DFT results

formula & space group & theory & result \\
\hline
Be(N3)Cl & P2/c & r2SCAN & static k value 4.7 \\
CsRuIrAs2 & P4_2/mmc & r2SCAN & net magnetization 0.00 μB/atom \\
Nb3Au2 & I4/mmm & r2SCAN & bulk resistivity at room temperature 28.7 μΩ cm \\
Cd3SnSe5 & P1 & a fit to the RPA's screening (on r2SCAN's bands) & screening wavenumber 1.18 Å⁻¹ \\